DFT results

- clean Mo(110), surface Mo atom (bonded to 10 Mo, and to O and 2 N of the adsorbate; level with the adsorbate-free surface's top heavy atom) beside intact adsorbed N2O, surface coverage 0.89 nm⁻²: r2SCAN ΔSCF on r2SCAN+rVV10 geometries (remark: at best metastable, as a reacted form is lower) Mo 3d5/2 core-level binding energy relative to EF (calibrated against one experimental peak) 228.19 eV, Mo 3d5/2 binding energy shift relative to the substrate peak 0.30 eV, initial-state Mo 3d5/2 chemical shift referenced to the substrate signal 0.39 eV, Mo 3d5/2 core-level shift from the substrate line (final-state part only) -0.09 eV